Calculated properties

MgZr3N4 [Pm-3m], face: (1 1 1), rich: N
functional: DFT-r2SCAN
γ_(111) (most stable termination, N-rich limit): 2.06 J m⁻²
work function Φ of the lowest-energy (111) surface termination at the N-rich limit: 3.58 eV